{"formula": "ZrIr4Si2", "sg": "Pnma", "xc": "DFT (r2SCAN)", "nearest neighbours (Ir–Si) [Å]": 2.34, "nearest neighbours (Zr–Ir) [Å]": 2.70}